DFT results

1. GaAl3P4 in P-43m, Co(Ga), an ordered alloy, in the growth that favours it most, with chemical potentials relative to the elements of -0.53 eV for Co and -0.54 eV for Ga: r2SCAN with HSE06 band edges (remark: not checked against measurements) defect formation energy ΔH_D,q (q = +2, E_F = E_V) 1.80 eV, defect formation energy ΔH_D,q (q = +1, E_F = E_V) 1.69 eV, defect formation energy ΔH_D,q (q = 0, E_F = E_V) 2.07 eV, defect formation energy ΔH_D,q (q = -1, E_F = E_V) 2.74 eV, defect formation energy ΔH_D,q (q = -2, E_F = E_V) 5.21 eV, ΔH_f (E_F = E_VBM + E_g/2) 1.59 eV